First-principles data

LiO4PtRh in P4_122, no. 91 by DD-RSH-CAM with spin-orbit coupling → calculated bandgap energy 4.2 eV
AlMn in Pmma, no. 51, (102) slab by r2SCAN → work function 4.2 eV
CGaMn2 in R-3m, no. 166 by r2SCAN → K_0 166 GPa
Bi2S3 in R-3m, no. 166 by the study of doping limits (r²SCAN+rVV10, against HSE06's band edges) → p-type pinning level E_pin − E_VBM 0.44 eV, n-type doping limit below the conduction band minimum -0.15 eV
Cu2NaO12Ta4 in Pmmn, no. 59 by r2SCAN → modulus of rigidity 108 GPa, Young modulus 274 GPa
AgO3Sb in Pmma, no. 51, gap: HSE06, wavelength: 589, thickness: 500 by r²SCAN with independent particles and HSE06's gap → spread of the absorption onset energy E_onset between polarisations 0.36 eV, optical absorption coefficient α at 589 nm 1.30 per μm, photovoltaic efficiency limit for an absorber thickness of 500 nm 16.4 %, independent-particle electronic dielectric constant 4.26
CuPdSc3 in P4/nmm, no. 129, (001) slab by r2SCAN → specific surface energy 1.1 J/m2
CsHf4N10ThZr4 in P-3m1, no. 164 by r2SCAN → magnetic moment 0.0 Bohr magnetons per atom
BeS3Zn2 in Cmc2_1, no. 36 by r2SCAN → magnetic moment 0.0 Bohr magnetons per atom
MoTaW in P4/nmm, no. 129 by r2SCAN → magnetic moment 0.0 Bohr magnetons per atom
Ba3La2GeS4 in Cm, (010) surface by r2SCAN → specific surface energy 0.4 J/m2
CoLaSi in P4/nmm, no. 129, (001) slab by r2SCAN → non-dissociative CH4 adsorption energy with the r2SCAN functional -0.11 eV